Computed values

TiRh₄ZnCdAl in P4/mmm (1/1 superlattice) was studied in WC, where its DOS within ~0.4 eV of E_F equals 0.279 states/eV per atom.

hcp tin was studied in GW (G0W0 from PBEsol), where its calculated E_gap equals 0.00 eV. Measurements on Sn (α, Fd-3m) find a band gap of 0.0 eV (0 K).